Computed values

## AuI2Na3 (space group I4/mmm)
HSE06 results
calculated energy gap: 2.91 eV

## K2AuBr2Cl2 (space group Cmmm), -0.5% biaxial strain in the (001) plane
HSE06 results
DOS within ~0.2 eV of EF: 0.420 states/eV per atom
ΔE vs. the undeformed cell: 0.094 meV atom⁻¹
mean in-plane normal stress in the tension-positive convention: -0.154 GPa

## NiRu2 (space group P-3m1)
r2SCAN+rVV10 results
DOS within ~0.2 eV of EF: 1.340 states/eV per atom
average electron speed at the Fermi level: 3.803 10⁵ m/s
ħω_p (directional average): 7.596 eV
ħω_p,ab: 8.170 eV
intraband plasma frequency ωp (E ∥ c): 6.292 eV
orientationally averaged ρλ figure of merit: 4.330 10⁻¹⁶ Ω m²

## ClCsF (space group I4/mmm)
HSE06 results
calculated smallest direct gap: 4.794 eV

## Al6As5Sb (space group Cm)
r2SCAN+rVV10 results
remark: doubtful: the gap is so narrow that the bands may be inverted
CBM effective mass: 0.19 m₀

## Cu2PbS4Zn (space group I-4)
PBEsol results
remark: without LO-TO splitting
maximum zone-center phonon frequency (no LO-TO splitting): 306 cm^-1

## Pt3Ni2Au (space group P4/mmm)
PBEsol results
second-order elastic constant C13: 201.8 GPa
second-order elastic constant C33: 284.9 GPa
second-order elastic constant C44: 84.89 GPa
maximum site-projected spin moment: 0.712 Bohr magnetons
isotropic Poisson ratio (VRH): 0.358
longitudinal sound velocity vl (polycrystalline): 4.361 km/s

## O5Ta2 (space group Pmmn), under biaxial strain of +4.5% in the (001) plane
r2SCAN results
distance from oxygen to the furthest atom in its first coordination sphere: 2.312 Å
out-of-plane strain ε⊥ for the (001) orientation: -0.945 %

## MgAg2GeSe4 (space group I-4), -0.8% uniaxial strain along [100]
HSE06 results
atomic volume: 26.0 A^3/atom

## TiMo2Ni9 (space group Fmmm)
PBEsol results
E_f: -0.24 eV atom⁻¹

## AlAs3Ga2 (space group C222)
PBEsol results
lowest zone-centre optic mode frequency (negative when imaginary): 71.43 cm^-1

## Hg2PbSeTe3Zn (space group Pmm2), in the ZnCdHg2SeTe3 lattice
r2SCAN-L results
calculated energy gap: 0.17 eV

## Nb4Zr (space group C2/m)
PET-OMat-S (machine-learned potential) results
Voigt–Reuss–Hill shear modulus: 12.55 GPa
Young's modulus (Voigt–Reuss–Hill average): 36.55 GPa
isotropic Poisson ratio (VRH): 0.456
longitudinal sound velocity vl (polycrystalline): 4.405 km/s
isotropic aggregate VS: 1.249 km/s
Debye temperature ΘD from the average sound velocity: 158.6 K

## F4MoN2 (space group P-1), +1.6% strain along [100], no Poisson relaxation
HISS results
remark: doubtful: a control may not isolate what it is meant to, or may not be quite as described
calculated energy gap: 3.39 eV

## Ac2BrNO (space group P3m1)
r2SCAN results
highest Γ-point phonon frequency of the simulation cell: 502.2 cm^-1

## BiCu4Sn (space group F-43m)
HSE06 results
DOS within ~0.2 eV of EF: 0.393 states/eV per atom

## BeS2Zn (space group Pmc2_1)
optB88-vdW results
E_f: -1.11 eV atom⁻¹

## CHfN2Nb2 (space group Immm)
r2SCAN results
atomic volume: 11.3 A^3/atom

## Mn4OsTa (space group F-43m)
PET-OMat-S (machine-learned potential) results
longitudinal sound velocity vl (polycrystalline): 5.485 km/s
isotropic aggregate VS: 2.757 km/s
Debye temperature ΘD from the average sound velocity: 397.8 K

## Hf5W (space group P4/mmm)
HISS results
remark: without LO-TO splitting
maximum zone-center phonon frequency (no LO-TO splitting): 149 cm^-1

## AlIn3Te6 (space group R3)
MACE-MPA-0 (machine-learned potential) results
lowest zone-centre optic mode frequency (negative when imaginary): 19.98 cm^-1

## P2ScY2Zr (space group Immm)
PBEsol results
lowest zone-centre optic mode frequency (negative when imaginary): 122.2 cm^-1

## CuMgN (space group P4_2/mmc)
HSE06 results
calculated smallest direct gap: 0.770 eV

## GaSc3N4 (space group C2/m)
MACE-MPA-0 (machine-learned potential) results
highest Γ-point phonon frequency of the simulation cell: 617.1 cm^-1

## InMn (space group P6/mmm), +2% uniaxial strain parallel to [11-20]
MS1 results
net magnetic moment μ: 1.84 μB/atom

## W (space group Im-3m)
PBEsol results
electron-phonon coupling constant λ: 0.299
electronic MFP λe (T = 300 K): 17.29 nm
experiment: electron–phonon coupling constant = 0.25 (bcc)

## Al2As2GaInSb2 (space group Cm)
DD-r2SCANH results
calculated energy gap: 0.96 eV

## Bi2O2Te (space group I4/mmm)
r2SCAN results
atomic volume: 20.4 A^3/atom

## H4S3SeSr2 (space group Cm), -3% uniaxial strain parallel to [001]
HSE06+D3(BJ) results
atomic volume: 21.3 A^3/atom

## Co5Ni (space group P4/mmm)
r2SCAN results
DOS within ~0.2 eV of EF: 0.747 states/eV per atom
spin polarisation of the electronic states near the Fermi level: -65.05 %
maximum site-projected spin moment: 1.984 Bohr magnetons

## KRbPdH2 (space group Cmcm)
PBEsol results
longitudinal sound velocity vl (polycrystalline): 2.877 km/s
isotropic aggregate VS: 1.602 km/s
Debye temperature ΘD from the average sound velocity: 191.0 K

## CdMg2Se4Zn (space group Cm)
r2SCAN+D3(BJ)-ATM results
remark: doubtful: it includes the strain energy of another functional's geometry
E_f: -1.11 eV atom⁻¹